DFT results

PBEsol rigid separation run on SiO₂(0.4 nm)/HfO₂(2.9 nm)/TiN heterostructure whose capping plane contains 1 aluminum and 1 yttrium atoms and whose contact plane contains 1 platinum and 1 ruthenium atoms finished: work of separation = 7.25 J m-2
PBE run on B-type CoSi₂/Si (1/3 B in plane 2, doping 2.5 × 10²⁰ cm⁻³) finished: work of separation = 2.65 J m-2
PBEsol run on TiC on 1.8 nm HfO2 and 0.7 nm SiO2, oxygen plane with 3 vacant, contact plane with 4 vacant, second plane with 3 N and 1 O finished: work of separation = 10.9 J m-2
PBE run on B-segregated Σ5(210) GB in W finished: work of separation = 5.53 J m-2, Rice–Wang embrittling potency = -1.02 eV per solute, E_seg of the least bound solute = -4.45 eV, grain boundary excess volume per unit area = 0.464 Å
PBE run on TaC-gated MOS stack of 2.5-nm-thick HfO₂ on 0.5-nm-thick SiO₂ incorporating 3 C at the oxygen plane, 2 W at the contact plane and 1 N at the second atomic plane finished: work of separation = 8.46 J m-2
PBE run on Mo Σ3(111) with B finished: work of separation = 4.55 J m-2, Rice–Wang embrittling potency = -0.933 eV per solute, E_seg of the least bound solute = -2.60 eV, grain boundary excess volume per unit area = 0.421 Å
PBEsol run on ZrN-gated MOS stack of 1.8-nm-thick HfO₂ on 0.7-nm-thick SiO₂ incorporating 3 N at the oxygen plane, 4 Hf at the contact plane and 2 C at the second atomic plane finished: work of separation = 8.51 J m-2
PBEsol rigid separation run on HfN/HfO₂ (2.2 nm)/SiO₂ (0.5 nm) with 1 C and 2 N in the oxygen plane finished: work of separation = 8.38 J m-2
PBEsol run on Zr₃Si₅/Si junction with Sc-first stacking and 1/3 of plane 1 occupied by Ga at a doping level of 3 × 10²⁰/cm³ finished: work of separation = 2.79 J m-2, E_F depth into the slab bands = 0.00 eV
PBE run on NiSi2 on Si, type B, Ir first, doped to 3 × 10²⁰ cm⁻³ finished: work of separation = 2.37 J m-2
PBE run on MoC/HfO₂ (2.2 nm)/SiO₂ (0.5 nm) with 1 C and 2 N in the oxygen plane finished: work of separation = 6.89 J m-2
VASP (PBEsol) run on Ru Σ7(21-30) with Ta finished: work of separation = 5.93 J m-2, Rice–Wang embrittling potency = -0.366 eV per solute, E_seg of the least bound solute = -1.29 eV, grain boundary excess volume per unit area = 0.781 Å